Ba2CN2I2 (space group No. 12) / PBEsol / formation energy per atom: -1.4 eV/atom
Ca5PdAu4 (space group P4/mmm) / PBEsol / formation energy per atom: -0.7 eV/atom
IrCo3Te8 (space group C2/m), sheet, 1 layer / r²SCAN+rVV10 / formation energy per atom: 0.0 eV/atom
Au6Ag5In (space group No. 71) / AM05 (remark: doubtful: it includes the strain energy of another functional's geometry) / formation energy per atom: -0.1 eV/atom
Ti4TaMo3C6 (space group No. 1) / r2SCAN / formation energy per atom: -0.7 eV/atom
VWFe2 (space group No. 123) / HSE06 (remark: doubtful: it includes the strain energy of another functional's geometry) / formation energy per atom: 0.6 eV/atom
CsVP2S7 (space group No. 5) / PET-OMat-S (machine-learned potential) / formation energy per atom: -0.6 eV/atom
K2SiP2 (space group Ibam) / r2SCAN / formation energy per atom: -0.6 eV/atom
W3Si4 (space group No. 139) / PET-MAD-S 1.6 (machine-learned potential) / formation energy per atom: -0.2 eV/atom
Li4CuCl5 (space group No. 160) / HSE06 / formation energy per atom: -1.7 eV/atom
SrSn2Te3 (space group No. 71) / BLYP (remark: doubtful: it includes the strain energy of another functional's geometry) / formation energy per atom: -0.7 eV/atom
TiAuAl (space group No. 216) / r2SCAN / formation energy per atom: -0.5 eV/atom